{"formula": "C in place of O close to the boundary between an amorphous Al2O3 film and the underlying bixbyite-structure In2O3(001)", "case": "6.2 Å into the bixbyite In2O3 from interface 1", "xc": "DFT (r2SCAN)", "remark": "one site in one model; shallow levels aren't counted; a nearby site is lower; a lower state of another sort isn't counted; includes a wider rearrangement of the stack; its depth differs with its charge", "stable charge with the Fermi level at the VBM of bixbyite In2O3 [e]": 6, "stable charge with the Fermi level at the CBM of bixbyite In2O3 [e]": 2}